Computed values

1. the reaction CH2C* → CH2* + C* on Ru(10-15): harmonic transition-state theory on r²SCAN+rVV10//rev-vdW-DF2 (remark: the same calculation in rev-vdW-DF2 missed its lab check on barriers) 200 °C forward rate constant, log10(k/s⁻¹) -0.2, 300 °C forward rate constant, log10(k/s⁻¹) 2.2, 400 °C forward rate constant, log10(k/s⁻¹) 3.8, log10 k_b (s⁻¹ per site, unit coverages) at 300 °C 2.8
2. CH₂NH(ads) → CHNH(ads) + H(ads) on NiSi(111) with mixed Ni/Si termination: harmonic transition-state theory on rev-vdW-DF2 (remark: this method missed its lab check on barriers) 200 °C forward rate constant, log10(k/s⁻¹) 5.8, 300 °C forward rate constant, log10(k/s⁻¹) 7.1, 400 °C forward rate constant, log10(k/s⁻¹) 8.0, log10 k_b (s⁻¹ per site, unit coverages) at 300 °C 7.2, log10 of the reaction probability per incident gas molecule at 300 °C 0.0